DFT results

K4Cd4As2BiSb (space group I4mm, tetragonal); DFT (PBEsol) (remark: without LO-TO splitting); ω_max(Γ) 158 1/cm
SnCdPb2Se4 (space group R-3m, rhombohedral); SevenNet-l3i5 (machine-learned potential) (remark: without LO-TO splitting); ω_max(Γ) 161 1/cm
SnSc2MgO (space group P4/mmm, tetragonal); MACE-MPA-0 (machine-learned potential) (remark: without LO-TO splitting); ω_max(Γ) 440 1/cm
AlV5C2 (space group P-6m2, hexagonal); PET-OMAD-S (machine-learned potential) (remark: without LO-TO splitting); ω_max(Γ) 704 1/cm
Al6Ni4RuIr (space group I4mm, tetragonal); DFT (PBEsol) (remark: without LO-TO splitting); ω_max(Γ) 392 1/cm
AgMnSrP (space group P4/nmm, tetragonal); DFT (PBEsol) (remark: without LO-TO splitting); ω_max(Γ) 369 1/cm
Cu2Pt3Ti (space group Cmmm, orthorhombic); PET-OMAD-S (machine-learned potential) (remark: without LO-TO splitting); ω_max(Γ) 248 1/cm
Sn3Li2GeTe6 (space group C2/m, monoclinic); PET-OMAD-S (machine-learned potential) (remark: without LO-TO splitting); ω_max(Γ) 253 1/cm